Computed values

Calculations on IrCu₃Zn (#11) with r2SCAN yield a d_NN(Cu–Zn) of 2.53 Å, a shortest Cu–Cu distance of 2.54 Å and a d_NN(Ir–Zn) of 2.54 Å.
Calculations on ZrCu₂Ge₂ (#139) with r2SCAN yield a d_NN(Cu–Ge) of 2.39 Å and a d_NN(Zr–Ge) of 2.95 Å.
With r2SCAN, we obtain for Zr₃Ga₂ (#127) a shortest Ga–Ga distance of 2.53 Å and a d_NN(Zr–Ga) of 2.79 Å.
Calculations on Pr8B7Cl7 (P-1) with r2SCAN yield a shortest B–B distance of 1.63 Å, a d_NN(Pr–B) of 2.50 Å and a d_NN(Pr–Cl) of 2.89 Å.
Calculations on C₃H₁₄FGe₂InN₂O₇ (#2) with r2SCAN+rVV10 yield a d_NN(H–O) of 0.97 Å, a d_NN(N–H) of 1.02 Å, a d_NN(H–C) of 1.09 Å, a d_NN(Ge–O) of 1.70 Å, a d_NN(Ge–F) of 1.75 Å and a d_NN(In–O) of 2.12 Å.
With r2SCAN, we obtain for La₂Cu₃GaAl₄ (#115) a d_NN(Cu–Al) of 2.46 Å, a d_NN(Ga–Al) of 2.57 Å and a d_NN(La–Al) of 3.25 Å.
With r2SCAN, we obtain for Co₂Rh₄Ir₅ (#12) a shortest Rh–Rh distance of 2.60 Å, a d_NN(Co–Rh) of 2.63 Å, a d_NN(Co–Ir) of 2.64 Å, a shortest Ir–Ir distance of 2.64 Å and a d_NN(Rh–Ir) of 2.66 Å.
Calculations on CoRu₅Ga₆ (#71) with r2SCAN yield a d_NN(Ru–Ga) of 2.53 Å and a d_NN(Co–Ga) of 2.58 Å.
Calculations on Sr₃YZn₄ (#123) with r2SCAN yield a shortest Zn–Zn distance of 2.99 Å, a d_NN(Y–Zn) of 3.07 Å and a d_NN(Sr–Zn) of 3.32 Å.
Calculations on C₇H₉NOS (#14) with r2SCAN+rVV10 yield a d_NN(H–N) of 1.02 Å, a d_NN(C–H) of 1.08 Å, a shortest C–C distance of 1.39 Å and a d_NN(O–S) of 1.51 Å.
With r2SCAN+U+rVV10, we obtain for Cs2RbMn2Br7 (I4/mmm) a d_NN(Mn–Br) of 2.65 Å, a d_NN(Cs–Br) of 3.59 Å and a d_NN(Rb–Br) of 3.71 Å.
With r2SCAN+rVV10, we obtain for C₂₂H₁₈CoN₂O₁₀ (#2) a d_NN(H–O) of 0.98 Å, a d_NN(H–C) of 1.08 Å, a d_NN(C–O) of 1.23 Å, a shortest C–C distance of 1.34 Å, a d_NN(N–C) of 1.34 Å and a d_NN(Co–O) of 2.07 Å.
Calculations on RbHg2GaF8 (P-1) with r2SCAN yield a d_NN(Ga–F) of 1.87 Å, a d_NN(Hg–F) of 2.09 Å and a d_NN(Rb–F) of 2.82 Å.
Calculations on Ba₂Mg₁₆Zn (#160) with r2SCAN yield a d_NN(Mg–Zn) of 2.92 Å, a shortest Mg–Mg distance of 3.01 Å, a d_NN(Ba–Zn) of 3.57 Å and a d_NN(Ba–Mg) of 3.75 Å.
Calculations on Fe₂NiIr (#47) with r2SCAN yield a d_NN(Fe–Ni) of 2.55 Å and a d_NN(Fe–Ir) of 2.58 Å.
With r2SCAN, we obtain for Er3Ni6Al2 (Im-3m) a d_NN(Ni–Al) of 2.44 Å and a d_NN(Er–Ni) of 2.74 Å.
With r2SCAN+rVV10, we obtain for KBa3US6 (R-3c) a d_NN(U–S) of 2.63 Å, a d_NN(K–S) of 3.13 Å and a d_NN(Ba–S) of 3.23 Å.
Calculations on Ni₇(PO₄)₆ (#12) with r2SCAN+U yield a d_NN(P–O) of 1.48 Å and a d_NN(Ni–O) of 1.93 Å.
Calculations on SrCaMnWO₆ (#216) with r2SCAN+U yield a d_NN(W–O) of 1.91 Å, a d_NN(Mn–O) of 2.09 Å, a d_NN(Ca–O) of 2.83 Å and a d_NN(Sr–O) of 2.83 Å.
With r2SCAN+rVV10, we obtain for IrTe₆Br₃ (#167) a d_NN(Ir–Te) of 2.68 Å and a d_NN(Te–Br) of 2.93 Å.
Calculations on BaZrSiO₅ (#15) with r2SCAN yield a d_NN(Si–O) of 1.65 Å, a d_NN(Zr–O) of 2.00 Å and a d_NN(Ba–O) of 2.51 Å.
With r2SCAN, we obtain for Ti₂Co₅SiB₂ (#127) a d_NN(Co–B) of 2.04 Å, a d_NN(Co–Si) of 2.37 Å and a d_NN(Ti–B) of 2.43 Å.
With r2SCAN+rVV10, we obtain for Fr₄AlSbCl₁₂ (#123) a d_NN(Al–Cl) of 2.35 Å, a d_NN(Sb–Cl) of 2.40 Å and a d_NN(Fr–Cl) of 3.52 Å.
With r2SCAN, we obtain for Na₄TlY₃O₈ (#166) a d_NN(Y–O) of 2.27 Å, a d_NN(Tl–O) of 2.33 Å and a d_NN(Na–O) of 2.46 Å.